First-principles data

Calculations on Cu₂ZnGeSeSTe₂ (Cm) (in the Cu₂ZnSiSeSTe₂ lattice) with PBEsol yield a density of electronic states g(E) within roughly 0.2 eV on either side of the Fermi level of 0.096 states/eV per atom.

With LDA, we obtain for AuMnS₂ (R3̄m) (in the AuCoS₂ lattice) a density of electronic states g(E) within roughly 0.2 eV on either side of the Fermi level of 0.307 states/eV per atom, a ⟨v_F⟩ of 1.995 10⁵ m/s, a spin polarization around the Fermi energy of -74.61 % and a largest single-site spin moment (m_max) of 1.859 μB.

With HSE06, we obtain for Zr3In (P63/mmc) a density of electronic states g(E) within roughly 0.2 eV on either side of the Fermi level of 0.591 states/eV per atom, a polycrystalline shear modulus in the Voigt-Reuss-Hill approximation of 49.42 GPa, a modulus of elasticity (Hill average) of 127.7 GPa, an elastic stiffness constant C11 of 162.4 GPa, an elastic stiffness constant C12 of 79.02 GPa and an elastic stiffness constant C13 of 58.23 GPa.

With sX-LDA, we obtain for Nb₃Mo₂Pd (P4/mmm) a density of electronic states g(E) within roughly 0.2 eV on either side of the Fermi level of 0.750 states/eV per atom.

Calculations on ordered Hf₀.₂₅Zr₀.₇₅Zn (Im3̄m) with PBEsol+SOC yield a density of electronic states g(E) within roughly 0.2 eV on either side of the Fermi level of 0.271 states/eV per atom.

With PBEsol, we obtain for Pt5Au (P4/mmm) (+2.4% biaxial strain in the (001) plane) a density of electronic states g(E) within roughly 0.2 eV on either side of the Fermi level of 1.439 states/eV per atom and a ⟨σ_∥⟩ (tension positive) of 3.256 GPa.

Calculations on MgAu₂Sn (Pm) with r2SCAN yield a density of electronic states g(E) within roughly 0.2 eV on either side of the Fermi level of 0.322 states/eV per atom, a ⟨v_F⟩ of 8.911 10⁵ m/s, an isotropically averaged Drude plasma energy of 6.878 eV and a bulk resistivity × MFP, directional mean of 11.50 10⁻¹⁶ Ω m².

Calculations on BaLaTe₂ (R3̄m) (under biaxial strain of +2% in the (0001) plane, other dimensions fixed) with r²SCAN+D3(BJ) yield a density of electronic states g(E) within roughly 0.2 eV on either side of the Fermi level of 0.539 states/eV per atom, a ⟨v_F⟩ of 4.986 10⁵ m/s, a strain energy E_s of 8.706 meV atom⁻¹ and a ⟨σ_∥⟩ (tension positive) of 1.778 GPa.

With rVV10, we obtain for Zr₃SSe₃Te₂ (P3m1) a density of electronic states g(E) within roughly 0.2 eV on either side of the Fermi level of 0.256 states/eV per atom, a polycrystalline shear modulus in the Voigt-Reuss-Hill approximation of 19.47 GPa, a modulus of elasticity (Hill average) of 48.77 GPa, an elastic stiffness constant C11 of 88.24 GPa, an elastic stiffness constant C12 of 20.63 GPa and an elastic stiffness constant C13 of 14.03 GPa.

With PBEsol, we obtain for NbRh₂Hg (I4/mmm) (-1% (001) biaxial strain) a density of electronic states g(E) within roughly 0.2 eV on either side of the Fermi level of 0.422 states/eV per atom, a ⟨v_F⟩ of 5.787 10⁵ m/s, a strain energy E_s of 2.435 meV atom⁻¹ and a ⟨σ_∥⟩ (tension positive) of -2.448 GPa.

Calculations on ScAgCuSi (F4̄3m) with LDA yield a density of electronic states g(E) within roughly 0.2 eV on either side of the Fermi level of 0.287 states/eV per atom and a ⟨v_F⟩ of 7.806 10⁵ m/s.

With LDA, we obtain for LaC (I-43m) a density of electronic states g(E) within roughly 0.2 eV on either side of the Fermi level of 1.116 states/eV per atom.

With r²SCAN+rVV10, we obtain for ZrFe4Au (F-43m) (-1.5% biaxial strain in the (001) plane) a density of electronic states g(E) within roughly 0.2 eV on either side of the Fermi level of 0.430 states/eV per atom, a spin polarization around the Fermi energy of -18.80 % and a largest single-site spin moment (m_max) of 2.628 μB.

Calculations on CuAlBi (P6₃mc) with MS2 yield a density of electronic states g(E) within roughly 0.2 eV on either side of the Fermi level of 0.403 states/eV per atom.

Calculations on ZrAgAl (P6̄m2) ([0001] axis strained uniaxially by -0.75%) with LAK yield a density of electronic states g(E) within roughly 0.2 eV on either side of the Fermi level of 0.561 states/eV per atom, a ⟨v_F⟩ of 4.025 10⁵ m/s, a strain energy E_s of 0.396 meV atom⁻¹ and a uniaxial stress (tension positive) of -0.631 GPa.

Calculations on Hf₃IrAl₃Si₂ (P6̄2m) with rVV10 yield a density of electronic states g(E) within roughly 0.2 eV on either side of the Fermi level of 0.629 states/eV per atom.

Calculations on MnIr (Cmmm) with optB86b-vdW (remark: not the ground state) yield a density of electronic states g(E) within roughly 0.2 eV on either side of the Fermi level of 1.120 states/eV per atom, a ⟨v_F⟩ of 2.875 10⁵ m/s, a spin polarization around the Fermi energy of 8.73 % and a largest single-site spin moment (m_max) of 1.315 μB.

With rMS-RPBEl, we obtain for MnRuAl (P4/nmm) a density of electronic states g(E) within roughly 0.2 eV on either side of the Fermi level of 0.995 states/eV per atom.

Calculations on titanium digermanide (I4/mmm) (in the MoGe₂ lattice) with r2SCAN yield a density of electronic states g(E) within roughly 0.2 eV on either side of the Fermi level of 0.800 states/eV per atom and a ⟨v_F⟩ of 4.709 10⁵ m/s.

Calculations on strontium disilicide (R3̄m) with WC yield a density of electronic states g(E) within roughly 0.2 eV on either side of the Fermi level of 0.187 states/eV per atom.

With LDA, we obtain for FeSi-type PtAl a density of electronic states g(E) within roughly 0.2 eV on either side of the Fermi level of 0.221 states/eV per atom.

With BEEF-vdW, we obtain for Mo₃Ru₂Cu₃ (P4̄m2) a density of electronic states g(E) within roughly 0.2 eV on either side of the Fermi level of 0.833 states/eV per atom.

With WC, we obtain for NbNiCo₄ (F4̄3m) a density of electronic states g(E) within roughly 0.2 eV on either side of the Fermi level of 1.736 states/eV per atom, a spin polarization around the Fermi energy of -66.42 % and a largest single-site spin moment (m_max) of 0.944 μB.

Calculations on Zr₂TiMoN₄ (I4/mmm) with r2SCAN yield a density of electronic states g(E) within roughly 0.2 eV on either side of the Fermi level of 0.603 states/eV per atom.

With PBEsol, we obtain for ScAgSn (P6̄m2) (in the ScAgGa lattice) a density of electronic states g(E) within roughly 0.2 eV on either side of the Fermi level of 0.538 states/eV per atom, a ⟨v_F⟩ of 4.841 10⁵ m/s, an isotropically averaged Drude plasma energy of 4.607 eV, an intraband plasma frequency ω_p (E ∥ ab) of 3.984 eV, a free-carrier plasma energy in the c direction of 5.649 eV and a bulk resistivity × MFP, directional mean of 13.27 10⁻¹⁶ Ω m².

With r2SCAN, we obtain for MgPt₆Sn (P4/mmm) a density of electronic states g(E) within roughly 0.2 eV on either side of the Fermi level of 0.664 states/eV per atom.

Calculations on Ti₂MoVN₄ (P3m1) with LDA yield a density of electronic states g(E) within roughly 0.2 eV on either side of the Fermi level of 0.750 states/eV per atom and a largest single-site spin moment (m_max) of 0.000 μB.

With LDA, we obtain for AuInTe4 (C2/m) (+3% biaxial strain in the (001) plane, other dimensions held) a density of electronic states g(E) within roughly 0.2 eV on either side of the Fermi level of 0.541 states/eV per atom.

With r2SCAN, we obtain for PtCd₃ (C2/m) a density of electronic states g(E) within roughly 0.2 eV on either side of the Fermi level of 0.329 states/eV per atom and a ⟨v_F⟩ of 9.414 10⁵ m/s.

With HSE06, we obtain for CaPdZn (Imma) a density of electronic states g(E) within roughly 0.2 eV on either side of the Fermi level of 0.428 states/eV per atom.

With HSE06, we obtain for Nb₂Mo₄IrPt (Pmmm) a density of electronic states g(E) within roughly 0.2 eV on either side of the Fermi level of 0.914 states/eV per atom.

Calculations on rhombohedral antimony (applied [11̄00]–[0001] shear of +2.25%) with r2SCAN yield a density of electronic states g(E) within roughly 0.2 eV on either side of the Fermi level of 0.053 states/eV per atom, a strain energy E_s of 1.444 meV atom⁻¹ and a shear stress component of 0.633 GPa.